With r²SCAN, we obtain for MgFeRh4Al2 (P4/mmm) a ΔE_f of -0.8 eV atom⁻¹. Calculations on NbRuCoPt (Pmmm) with BEEF-vdW yield a ΔE_f of -0.3 eV atom⁻¹. Calculations on K4Mg4As2BiSb (I4mm) with PBEsol yield a ΔE_f of -0.6 eV atom⁻¹. Calculations on LaFeAl4 (Pmma) with vdW-DF (remark: doubtful: it includes the strain energy of another functional's geometry) yield a ΔE_f of -0.4 eV atom⁻¹. Calculations on MgAg2SiS2Se2 (C2) with MS0 yield a ΔE_f of -0.6 eV atom⁻¹. Calculations on VCrPt6 (P4/mmm) with r²SCAN yield a ΔE_f of -0.4 eV atom⁻¹. Calculations on CePt2P2 (I4/mmm) with PET-OMat-S (machine-learned potential) yield a ΔE_f of -0.9 eV atom⁻¹. With PET-OMat-S (machine-learned potential), we obtain for NbMnFe (Imma) a ΔE_f of -0.2 eV atom⁻¹.